First-principles data

Within DFT (r2SCAN), ZrC (space group Fm-3m) (under uniaxial tension along [100], all other stress components relaxed) is found to have a stiffness of the softest long-wavelength acoustic wave (at 5% tensile strain) of 132.9 GPa and a stiffness of the softest long-wavelength acoustic wave (at 7.5% tensile strain) of 109.7 GPa.